Computed values

When Cm$_2$O$_2$Se in No. 164 is calculated with DFT-r2SCAN, the nearest-neighbour distance d(Cm–O) is 2.34 angstrom and the nearest-neighbour distance d(Cm–Se) is 3.04 angstrom.
When RaCa$_2$MgSi$_2$O$_8$ in No. 147 is calculated with DFT-r2SCAN, the mean Bader effective charge Q$_B$ of Ra is 1.64 e, the mean Bader effective charge Q$_B$ of Ca is 1.61 e, the mean Bader effective charge Q$_B$ of Mg is 1.77 e, the mean Bader effective charge Q$_B$ of Si is 3.29 e and the mean Bader effective charge Q$_B$ of O is -1.65 e.